First-principles data

Within PET-OMAD-S (machine-learned potential), Hg₂Zn₂S₃Te (space group #156) (remark: without LO-TO splitting) is found to have an ω_max(Γ) of 317 1/cm.